Simulation summary

Calculations on LaY2Co4Ga2 (C2/m) with r²SCAN yield a 11 component of the elastic stiffness tensor in Voigt notation of 116 GPa, a 12 component of the elastic stiffness tensor in Voigt notation of 44.0 GPa, a 13 component of the elastic stiffness tensor in Voigt notation of 65.2 GPa, a 22 component of the elastic stiffness tensor in Voigt notation of 159 GPa, a 23 component of the elastic stiffness tensor in Voigt notation of 77.3 GPa and a 33 component of the elastic stiffness tensor in Voigt notation of 142 GPa.
Calculations on C7H19Cl2CuN3 (P-1) with r2SCAN+rVV10 yield a DOS effective mass md* of the conduction band of 19 m0, an effective density of states for electrons at room temperature of 2.1e+21 per cm³, a gap to the next-higher conduction band in the same spin channel of 0.00 eV, a mh* of 48 m0, a valence-band density-of-states effective mass of 11 m0 and an effective density of states for holes at room temperature of 9.6e+20 per cm³.